Simulation summary

We ran r²SCAN on intermetallic TmIrSn (space group P-62m) and found that its real permittivity ε′ at 633 nm is 6.4 and its imaginary part of the dielectric constant at a wavelength of 633 nm is 11. We ran r²SCAN on Ba2PdAl3 (space group P63/mmc) and found that its real permittivity ε′ at 633 nm is 2.0 and its imaginary part of the dielectric constant at a wavelength of 633 nm is 15. When rock salt PuSb is calculated with r²SCAN+rVV10, the real permittivity ε′ at 633 nm is 5.8 and the imaginary part of the dielectric constant at a wavelength of 633 nm is 12. We ran r²SCAN on intermetallic VRuIrPt (space group Pmmm) and found that its real permittivity ε′ at 633 nm is -2.0 and its imaginary part of the dielectric constant at a wavelength of 633 nm is 52. When intermetallic TaPd5Al2 (space group I4/mmm) is calculated with r²SCAN, the real permittivity ε′ at 633 nm is 19 and the imaginary part of the dielectric constant at a wavelength of 633 nm is 32. We ran r²SCAN on intermetallic Pd5Ga2Al (space group Pbam) and found that its real permittivity ε′ at 633 nm is -7.4 and its imaginary part of the dielectric constant at a wavelength of 633 nm is 17. When indium tantalum sulfide (InTa2S4) (space group Imm2) is calculated with r²SCAN, the real permittivity ε′ at 633 nm is 9.3 and the imaginary part of the dielectric constant at a wavelength of 633 nm is 4.8. We ran r²SCAN on intermetallic Hf2Pd4Au3 (space group C2/m) and found that its real permittivity ε′ at 633 nm is 10 and its imaginary part of the dielectric constant at a wavelength of 633 nm is 20.